DFT results

Task: estimate the r²SCAN result for Ti5Ge3 on InGaAs2(001).
Answer: interfacial energy σ 0.23 J/m2

Task: estimate the r2SCAN with HSE06 band edges result for a Ta₃B₄/ZnSe(110) stack (remark: this method failed its lab check).
Answer: Schottky barrier to the conduction band 1.01 eV and Schottky barrier to the valence band 1.28 eV